Mn$_{2}$Zr$_{2}$CGe$_{2}$ (space group I4/mmm, #139) was studied in MS0, where its net magnetization equals 0.79 Bohr magnetons per atom.
η-AuSn4 (space group Ccce) (+1.5% shear strain between [010] and [001]) was studied in MACE-MPA-0 (machine-learned potential), where its strain-induced change in total energy equals -0.088 meV atom⁻¹ and its shear stress equals -0.065 GPa.
Li$_{3}$NbS$_{2}$Se$_{2}$ (space group Cmm2, #35) was studied in PBEsol+DMFT, where its largest screened d-shell local moment in the paramagnetic phase equals 0.043 Bohr magnetons and its max. instantaneous d moment equals 1.663 Bohr magnetons.
Within GGA-PBEsol, WFe$_{2}$Ni (space group P4/mmm, #123) ((001) in-plane biaxial strain of +0.8%) is found to have an average volume per atom of 11.5 A^3/atom.